orthorhombic antimony trisulfide, Ag on the Sb site, 4c Wyckoff site, 6 S neighbors, mean distance 2.84 Å; r2SCAN+rVV10; closest silver–sulfur distance, charge state -2 2.55 angstrom; distance of the Ag atom from the lattice site, charge -2 0.64 angstrom; closest silver–sulfur distance, charge state -4 2.44 angstrom; distance of the Ag atom from the lattice site, charge -4 1.30 angstrom